Q: What does harmonic transition-state theory on rev-vdW-DF2 give for splitting of chemisorbed SiCl₃I into adsorbed SiCl₃ and an iodine adatom on Si-terminated NiSi₂(111) (remark: this method missed its lab check on barriers)?
A: The log10 k_fwd (s⁻¹) at 200 °C is 8.0, the log10 k_fwd (s⁻¹) at 300 °C is 8.8, the log10 k_fwd (s⁻¹) at 400 °C is 9.3, the log10 k_b (s⁻¹ per site, unit coverages) at 300 °C is -1.9 and the log₁₀ of the surface reaction probability per collision from the gas phase at 300 °C is -4.0.